DFT results

According to rev-vdW-DF2 with HSE06 band edges, H at the O position (H(O)) in sapphire (Al₂O₃) (chemical potentials referenced to the elemental phases) (remark: not checked against measurements) has a formation energy with Fermi level in mid gap of 5.48 eV and a most stable charge with Fermi level in mid gap of 1 e.

At the rev-vdW-DF2 with HSE06 band edges level, Mg at the Sb position (Mg(Sb)) in tellurantimony (Sb₂Te₃) (chemical potentials referenced to the elemental phases) (remark: an unsure finite-size correction; not checked against measurements) shows a formation energy with Fermi level in mid gap of -1.61 eV and a most stable charge with Fermi level in mid gap of -1 e.

At the rev-vdW-DF2 with HSE06 band edges level, the Cu interstitial (Cuᵢ) in zinc-blende Ge₀.₅Si₀.₅ (F-43m) (chemical potentials referenced to the elemental phases) (remark: a lower state may be missing; not checked against measurements) shows a formation energy with Fermi level in mid gap of 1.72 eV and a most stable charge with Fermi level in mid gap of 1 e.

According to HSE06, Sr at the Ga position (Sr(Ga)) in ZnInGaO₄ (R3m) (chemical potentials referenced to the elemental phases) (remark: not checked against measurements) has a formation energy with Fermi level in mid gap of 1.41 eV, a most stable charge with Fermi level in mid gap of -1 e, a formation energy with Fermi level at valence band top (charge 0) of 2.19 eV and a formation energy with Fermi level at valence band top (charge -1) of 2.93 eV.

At the rev-vdW-DF2 with HSE06 band edges level, Cu at the Zr position (Cu(Zr)) in ordered Hf₀.₅Zr₀.₅O₂ (P2₁) (atomically ordered alloy, each species in equilibrium with its pure elemental phase) (remark: not checked against measurements) shows a formation energy with Fermi level in mid gap of 8.98 eV and a most stable charge with Fermi level in mid gap of -2 e.

At the rev-vdW-DF2 with HSE06 band edges level, the C interstitial (Cᵢ) in cubic BN (chemical potentials referenced to the elemental phases) (remark: a lower state may be missing; not checked against measurements) shows a formation energy with Fermi level in mid gap of 10.54 eV and a most stable charge with Fermi level in mid gap of 0.00 e.

According to r2SCAN with HSE06 band edges, Fe at the C position (Fe(C)) in 3C-SiC (F-43m) (chemical potentials referenced to the elemental phases) (remark: not checked against measurements) has a formation energy with Fermi level in mid gap of 4.96 eV and a most stable charge with Fermi level in mid gap of 1 e.

According to rev-vdW-DF2 with HSE06 band edges, H at the Se position (H(Se)) in zinc-blende ZnSe (chemical potentials referenced to the elemental phases) (remark: not checked against measurements) has a formation energy with Fermi level in mid gap of 2.78 eV and a most stable charge with Fermi level in mid gap of 1 e.

According to r2SCAN+rVV10 with HSE06 band edges, La at the As position (La(As)) in As₂Se₃ (C2/m) (4i Wyckoff site, 3 Se neighbours, mean distance 2.47 Å, chemical potentials set to the elemental phases) (remark: not checked against measurements) has a formation energy with Fermi level in mid gap of -5.00 eV and a most stable charge with Fermi level in mid gap of 0.00 e.

According to HSE06, Zn at the Al position (Zn(Al)) in zinc-blende AlAs (chemical potentials referenced to the elemental phases) (remark: not checked against measurements) has a formation energy with Fermi level in mid gap of 0.87 eV, a most stable charge with Fermi level in mid gap of -1 e, a formation energy with Fermi level at valence band top (charge 0) of 1.59 eV and a formation energy with Fermi level at valence band top (charge -1) of 1.91 eV.

According to HSE06, Ag on Si's site in alpha-Si3N4 (P31c) (on the 6c site with 4 N neighbours at a mean 1.74 Å, with the pure elements as reservoirs) (remark: not checked against measurements) has a formation energy with Fermi level in mid gap of 8.31 eV, a most stable charge with Fermi level in mid gap of -2 e, a formation energy with Fermi level at valence band top (charge +1) of 10.68 eV, a formation energy with Fermi level at valence band top (charge 0) of 10.99 eV, a formation energy with Fermi level at valence band top (charge -1) of 12.31 eV and a formation energy with Fermi level at valence band top (charge -2) of 14.44 eV.

At the rev-vdW-DF2 with HSE06 band edges level, Cr at the Hf position (Cr(Hf)) in monoclinic HfO₂ (P2₁/c) (chemical potentials referenced to the elemental phases) (remark: not checked against measurements) shows a formation energy with Fermi level in mid gap of 5.49 eV and a most stable charge with Fermi level in mid gap of -1 e.

According to rev-vdW-DF2 with HSE06 band edges, F on O's site in alpha-quartz GeO2 (P3121) (with the pure elements as reservoirs) (remark: not checked against measurements) has a formation energy with Fermi level in mid gap of -0.62 eV and a most stable charge with Fermi level in mid gap of 1 e.

At the HSE06 level, Co on Sn's site in rutile SnO2 (P42/mnm) (with the pure elements as reservoirs) (remark: a hybrid suits this metal reservoir poorly; not checked against measurements) shows a formation energy with Fermi level in mid gap of 3.20 eV, a most stable charge with Fermi level in mid gap of -1 e, a formation energy with Fermi level at valence band top (charge +3) of 3.08 eV, a formation energy with Fermi level at valence band top (charge 0) of 3.57 eV, a formation energy with Fermi level at valence band top (charge -1) of 4.63 eV and a formation energy with Fermi level at valence band top (charge -2) of 7.47 eV.

At the HSE06 level, Sr at the In position (Sr(In)) in cubic InP (F-43m) (chemical potentials referenced to the elemental phases) (remark: not checked against measurements) shows a formation energy with Fermi level in mid gap of 0.41 eV, a most stable charge with Fermi level in mid gap of -1 e, a formation energy with Fermi level at valence band top (charge +1) of 0.69 eV, a formation energy with Fermi level at valence band top (charge 0) of 0.90 eV and a formation energy with Fermi level at valence band top (charge -1) of 1.12 eV.

According to r2SCAN+rVV10 with HSE06 band edges, Al at the W position (Al(W)) in 2H-WSe₂ (P6₃/mmc) (chemical potentials referenced to the elemental phases) (remark: not checked against measurements) has a formation energy with Fermi level in mid gap of 2.20 eV and a most stable charge with Fermi level in mid gap of -1 e.

According to HSE06, interstitial Mo in cubic BAs (F-43m) (with the pure elements as reservoirs) (remark: a lower state may be missing; a hybrid suits this metal reservoir poorly; not checked against measurements) has a formation energy with Fermi level in mid gap of 5.17 eV, a most stable charge with Fermi level in mid gap of 0.00 e, a formation energy with Fermi level at valence band top (charge +1) of 4.64 eV and a formation energy with Fermi level at valence band top (charge 0) of 5.17 eV.

According to HSE06, Ti at the Sc position (Ti(Sc)) in ordered Sc₀.₁₂₅Al₀.₈₇₅N (Cm) (atomically ordered alloy, each species in equilibrium with its pure elemental phase) (remark: a hybrid suits this metal reservoir poorly; not checked against measurements) has a formation energy with Fermi level in mid gap of -0.13 eV, a most stable charge with Fermi level in mid gap of 1 e, a formation energy with Fermi level at valence band top (charge +1) of -2.82 eV, a formation energy with Fermi level at valence band top (charge 0) of 1.02 eV and a formation energy with Fermi level at valence band top (charge -1) of 6.16 eV.

According to HSE06, the F interstitial (Fᵢ) in rock-salt MgO (chemical potentials referenced to the elemental phases) (remark: a lower state may be missing; not checked against measurements) has a formation energy with Fermi level in mid gap of 1.57 eV, a most stable charge with Fermi level in mid gap of -1 e and a formation energy with Fermi level at valence band top (charge -1) of 4.84 eV.

According to r2SCAN with HSE06 band edges, Zr on Dy's site in Dy2O3 (Ia-3) (on the 8a site with 6 O neighbours at a mean 2.28 Å, with the pure elements as reservoirs) (remark: the guest's 4f shell is frozen; not checked against measurements) has a formation energy with Fermi level in mid gap of -0.80 eV and a most stable charge with Fermi level in mid gap of 1 e.

At the rev-vdW-DF2 with HSE06 band edges level, interstitial Cu in trigonal Te (P3121) (with the pure elements as reservoirs) (remark: an unsure finite-size correction; a lower state may be missing; not checked against measurements) shows a formation energy with Fermi level in mid gap of 0.63 eV and a most stable charge with Fermi level in mid gap of 1 e.

At the rev-vdW-DF2 with HSE06 band edges level, Mg on Nb's site in ferroelectric LiNbO3 (R3c) (with the pure elements as reservoirs) (remark: not checked against measurements) shows a formation energy with Fermi level in mid gap of 4.38 eV and a most stable charge with Fermi level in mid gap of -3 e.

According to r2SCAN with HSE06 band edges, Na on Al's site in GaAl7N8 (Cm) (an ordered alloy, on the 2a site with 4 N neighbours at a mean 1.90 Å, with the pure elements as reservoirs) (remark: a lower state may be missing; not converged with the cell's size; not checked against measurements) has a formation energy with Fermi level in mid gap of 5.74 eV and a most stable charge with Fermi level in mid gap of -2 e.

At the HSE06 level, interstitial Si in zinc-blende GaP (F-43m) (with the pure elements as reservoirs) (remark: a lower state may be missing; not checked against measurements) shows a formation energy with Fermi level in mid gap of 4.72 eV, a most stable charge with Fermi level in mid gap of 2 e and a formation energy with Fermi level at valence band top (charge +2) of 2.46 eV.